Computed values

Crystal, Symmetry, Case, Method, Remark, Result
"slab model of the tetragonal HfO₂ (110) surface (P42/nmc, free-standing, 6 cation layers)", -, "indexed on a 3.6 × 3.6 × 5.2 Å cell, with 2 × (O replaced by 2 F) on each face per 26 Å² cell", r2SCAN+rVV10, not checked against measurements, E_rel of the parent crystal (reference: bulk monoclinic P21/c) 127.8 meV per cation
"Mo (110), bare", -, "reaction HfCp(NMe2)3 → C11H22HfN3* + H* (by C-H scission; HfCp(NMe2)3 = (cyclopentadienyl)tris(dimethylamido)hafnium), 1.12 nm² cell, gas at 10 Pa", transition-state theory on optB88-vdW//r2SCAN+rVV10, r2SCAN+rVV10 missed its lab check on sticking probabilities; crowded by its periodic images, Arrhenius Ea of the reaction from the adsorbed state at 250 °C 0.34 eV; base-10 logarithm of the unimolecular rate constant from the adsorbed state in s⁻¹ at 250 °C 9.7; log10 of the back-reaction rate constant in s⁻¹ at 250 °C 2.7; log10 of the reactive sticking probability at 250 °C 0.0
gas-phase bond fission of ZrCl(OH)₃ yielding Zr(OH)₃ + Cl, -, -, ωB97M-V//ωB97X-D3(BJ), not checked against measurements, ΔE_diss(0 K) 5.15 eV
ScGe₂, "Cmcm, No. 63", "(111) top surface, current in that plane and perpendicular to [10-1], single crystal with fully diffuse surfaces", r2SCAN + a Boltzmann size-effect model, not checked against measurements; its bulk resistivity comes from a calculation that missed its lab check, square-wire resistivity at 295 K and 5 nm linewidth 74.3 μΩ cm; square-wire resistivity at 295 K and 10 nm linewidth 51.9 μΩ cm; square-wire resistivity at 295 K and 20 nm linewidth 40.8 μΩ cm